Calculated properties

β-Ga2O3 (space group C2/m), interstitial B, in the lowest form on its migration path / r²SCAN (remark: a rival form or path lies close; not checked against measurements) / lowest eigenvalue of the elastic dipole tensor in charge state +3, with the Fermi level at the VBM (positive for lattice expansion) 3.4 eV / P_2 (principal elastic dipole components ordered P_1 ≤ P_2 ≤ P_3, positive = expansive), q = +3, E_F = E_VBM 12.7 eV / largest elastic dipole eigenvalue at charge +3, Fermi energy at the valence-band maximum (positive if the lattice expands) 14.8 eV
wurtzite OZn, N–F defect pair (NO–FO), most stable configuration of each charge state / HSE06 (remark: not checked against measurements) / lowest eigenvalue of the elastic dipole tensor in charge state +1, with the Fermi level at the VBM (positive for lattice expansion) 4.1 eV / P_2 (principal elastic dipole components ordered P_1 ≤ P_2 ≤ P_3, positive = expansive), q = +1, E_F = E_VBM 6.5 eV / largest elastic dipole eigenvalue at charge +1, Fermi energy at the valence-band maximum (positive if the lattice expands) 8.3 eV